Simulation summary

Formula, Space group, Case, Method, Remark, Result
amorphous In-Zn oxide (In:Zn = 1:2), -, "O atom (bonded to 2 In and 2 Zn; 2.98 Å from the defect) at an O vacancy (charge 0; the missing O was bonded to 2 In and 2 Zn; nearest metals In at 1.5 Å, Zn at 1.9 Å, Zn at 2.4 Å, In at 2.5 Å and Zn at 2.9 Å)", LAK on r2SCAN geometries, such values missed their lab check; a learned potential made the glass; includes a lasting rearrangement of the glass, C_Q(¹⁷O) 3.02 MHz
Ti(CH3)4···Al(CH3)2Cl product complex formed by gas-phase ligand exchange between Ti(CH3)3Cl and Al(CH3)3, -, singlet, PW6B95-D3(BJ)//ωB97X-D3(BJ), not checked against measurements, "H_rel (298 K, separated reactants as zero) -38.5 kJ/mol"
transition-state structure for B diffusing into the Ru(10-11) slab, -, "1.5 B atoms/nm², between its most stable site on the surface and that up to 2.15 Å deep", rev-vdW-DF2, -, maximum host-atom displacement 0.86 angstrom; elastic strain energy stored in the host lattice 1.48 eV
"substitutional nitrogen (N_O) near the interface in an amorphous HfO2-on-In3GaZn2O8 stack, both layers amorphous", -, "6.4 Å into the amorphous In3GaZn2O8 from interface 1, at a site bonded to 1 Ga + 2 In + 1 Zn", HSE06 hybrid DFT, one site in one model, "total spin magnetisation in charge state +3 2 μB; shortest bond length of the N atom, to O, charge state +3 1.231 angstrom; q_IAO(N), charge state +3 -0.15 e; largest Hirshfeld atomic magnetic moment, on N, in charge state +3 0.94 μB"
in-plane diffusion of In in the Σ3 (112)/[1-10] symmetric tilt GB of BCC Mo, -, -, r2SCAN meta-GGA, this method missed its lab check, Em(In_Mo–V_Mo) along [1-10] 1.73 eV; Em(In_Mo–V_Mo) along [11-1] 1.50 eV
gaseous Zn(SiMe3)2, -, name: bis(trimethylsilyl)zinc, binary-encounter-Bethe (BEB) theory on Hartree-Fock orbitals with an ωB97M-V threshold, this method missed its lab check, maximum total EI cross section 27.8 Å²
anatase-phase TiO2 with 1 Ti replaced by Y and 1 O replaced by Cl in a cell of 16 formula units, -, "lowest arrangement found, stress-free", r2SCAN+rVV10, this method missed its lab check; the rutile cell can't hold a distortion that may lower it; these methods wrongly put other TiO2 phases below rutile, energy with the rutile phase taken as zero 38.7 meV per formula unit
HfF4(100) slab with one more HfF4 unit, -, "reaction Hf* + 4 F* + 4 H2(g) → HfH4(g) + 4 HF(g) at the added Hf atom (originally bonded to 6 F), 1.52 nm² cell", HSE06-D3(BJ)//r2SCAN+rVV10, r2SCAN+rVV10 missed its lab check on which materials etch, energy of the overall reaction per atom removed 10.50 eV
the reaction Rh(CH2CHCHCH)* → Rh* + CH2CHCHCH* on Rh(100), -, -, r2SCAN+rVV10//rev-vdW-DF2, this method puts whole depositions too far uphill, ΔEr (each adsorbed species calculated separately) -0.06 eV
NH2* + O* → NH* + OH* on the Si-terminated HfSi(210) surface (b < c < a), -, -, rev-vdW-DF2, -, "d(N–H) at the transition state for the bond being cleaved 1.36 angstrom; r(H···O) of the newly forming bond in the transition structure 1.18 angstrom; modulus of the imaginary harmonic frequency of the transition structure on a rigid slab 1123 cm-1; Q_ads^TS (Bader, net) -2.19 e; ΔZPE‡ (forward) -0.14 eV"
"Be-substituted Pbca HfO2 (antipolar orthorhombic), Be/(all cations) = 3.12%, compensating O vacancy site fraction = 1.56%", -, "clamped to the polar phase's (001) plane at +2% biaxial strain, in its own lowest orientation, one quasi-random Hf31BeO63 cell", HSE06 on r2SCAN+rVV10 geometries, not checked against measurements, computed energy gap (counting any defect levels) 5.3 eV
BN, -, "recoil event initiated on the nitrogen sublattice, hexagonal BN structure, bonded to 3 B, 192-atom cell at 0 K, at r2SCAN+rVV10's lattice, kicked along [1 -0.27 -0.73 -0.74], 64° from pointing at a bonded neighbour, on a line that passes 0.7 Å from the B atom 4.0 Å ahead, one trajectory after a recoil of 29.7 eV", r2SCAN meta-GGA, not checked against measurements, maximum potential energy along the trajectory relative to the perfect crystal 22.62 eV
tetragonal (P4mm) PbTiO3(001) sandwiched between short-circuited Cu(001) electrodes, -, "17 cation planes thick, ending in TiO2, fcc Cu strained to fit the film, abrupt single-domain model", RPBE on r2SCAN+rVV10 geometries, "not checked against measurements; the electrode is strained by up to 8.7%; carriers spilled into the film in r2SCAN+rVV10, so barriers and fields reflect a pinned band edge, not the interface", out-of-plane electric field in the film (negative when opposite to the polarization) -2.9 MV/cm
wurtzite GaN, -, "F–Ca complex (F_i–Ca_Ga), charge -2, Cs symmetry, local vibrational mode: the 4th highest of 8 found about its light atoms, mostly of atoms other than the defect's F, in a phonon gap", r2SCAN meta-GGA, further local modes may be missing, KE(N)/KE(mode) for N at 2.33 Å from defect F (higher ratio of 2 such atoms) 0.20; largest single-atom fractional contribution to the kinetic energy of the mode among 3 nearby nitrogen atoms 0.19; proportion of the vibrational mode's kinetic energy carried by an N neighbour 2.33 Å away from the F of the defect (lesser share of 2 such neighbours) 0.14; mode kinetic energy fraction on the 2nd-largest contributor of 3 nearby N atoms 0.08; normalised kinetic energy distribution (KED) weight of the N atom contributing 3rd most to the mode out of 3 nearby 0.05; proportion of the vibrational mode's kinetic energy localised on the fluorine of the defect 0.03
4H-SiC, -, "H–As complex (H_i–As_Si), on the quasi-cubic site of Si, net spin 1 μB at charge +1 and 0 μB at charge 0, in a metastable form at charge 0", r2SCAN meta-GGA, one charge is never the lowest (negative U), configuration coordinate displacement ΔQ for the +1/0 transition 1.35 amu^½ Å; largest shift in atomic position between the relaxed +1 and 0 charge states 0.25 angstrom
Si, Fd-3m, "Re_Si at the 90° Shockley partial, Burgers vector 1/6⟨112⟩, line along ⟨110⟩, glide plane (111), core structure: glide set, with the single-period reconstruction, one defect per 15.4 Å of line", HSE06 on r2SCAN geometries, the same calculation in r2SCAN missed its lab check, binding energy to the dislocation in charge state -1 (positive = attractive) 1.33 eV; binding energy to the dislocation in charge state 0 (positive = attractive) 1.32 eV